First-principles data

- GaBAs2 (P3m1, trigonal), biaxially strained by -1.2% in the (0001) plane: hybrid DFT (HSE06) calculated smallest direct gap 1.060 eV
- wurtzite MgSe (P63mc), +0.75% uniaxial strain along [11-20]: DD-PBE0 calculated smallest direct gap 4.041 eV [measured: unstrained MgSe (zinc blende, F-43m): band gap 4.05 eV (300 K)]
- Lu4SiGe3O14 (R-3m, rhombohedral): r2SCAN+D3(BJ) calculated smallest direct gap 4.757 eV
- NbAlPb2O6 (Pmm2, orthorhombic): hybrid DFT (HSE06) calculated smallest direct gap 2.969 eV
- wurtzite ZnO (P63mc): DD-PBE0 calculated smallest direct gap 2.421 eV [measured: band gap 3.4 eV (0 K)]
- HgCdMgS3 (Imm2, orthorhombic): rMGGAC calculated smallest direct gap 2.074 eV
- PbMg2GeN4 (Pmn2_1, orthorhombic), at the lattice parameters of Mg2SnGeN4: DFT (r2SCAN) calculated smallest direct gap 1.245 eV
- LaFBr2 (P6_3/mmc, hexagonal), under uniaxial strain of +0.75% in the [11-20] direction: DSH (remark: doubtful: the result may owe much to the strain of another method's geometry) calculated smallest direct gap 6.441 eV
- KHSe (I4mm, tetragonal): hybrid DFT (HSE06) calculated smallest direct gap 3.419 eV
- MgCd2Te3 (Imm2, orthorhombic): DD-r2SCANH calculated smallest direct gap 2.517 eV
- Pb6SiO8 (F-43m, cubic): WC calculated smallest direct gap 2.302 eV
- HgLiSBr (P3m1, trigonal): hybrid DFT (HSE06) calculated smallest direct gap 1.191 eV
- AgNaS (F-43m, cubic): hybrid DFT (HSE06) calculated smallest direct gap 1.307 eV
- InAlY2I8 (P-1, triclinic): evGW@r2SCAN calculated smallest direct gap 2.550 eV
- ZrSn2S4Se2 (P3m1), at 4 GPa: B1WC calculated smallest direct gap 1.909 eV
- AlInZnSe3Te (P1, triclinic): GW (G0W0@r2SCAN) calculated smallest direct gap 2.457 eV
- YSI (R-3m, rhombohedral): DD-RSH-CAM calculated smallest direct gap 4.294 eV
- GaPtNb (F-43m, cubic): LDA (VWN) calculated smallest direct gap 0.449 eV
- VTaZnO6 (P1, triclinic), biaxially strained by +2% in the (001) plane: HSE12 calculated smallest direct gap 4.582 eV
- BaHOBr (P63mc): DFT (LDA) calculated smallest direct gap 4.397 eV
- LT-PtTiGe, under uniaxial strain of +2% in the [111] direction, other dimensions fixed: hybrid DFT (HSE06) calculated smallest direct gap 2.459 eV
- NaBiTe2 (R-3m): hybrid DFT (HSE06) calculated smallest direct gap 1.911 eV
- BiTaNa2O6 (R3, rhombohedral), P = 8 GPa: hybrid DFT (HSE06) calculated smallest direct gap 3.563 eV
- Ca2Zn3S4Se (I-4m2): r2SCAN+D4 calculated smallest direct gap 2.561 eV